How well do first-principles methods describe MgYNi4 (F-43m)?

Lattice constant a
- calculated, r²SCAN: 6.941 Å
- calculated, PBEsol: 6.905 Å
- measured: 7.023 Å (C15b, 298 K, phase in as-cast multiphase alloy, some Cu on Ni sites, XRD Rietveld refinement)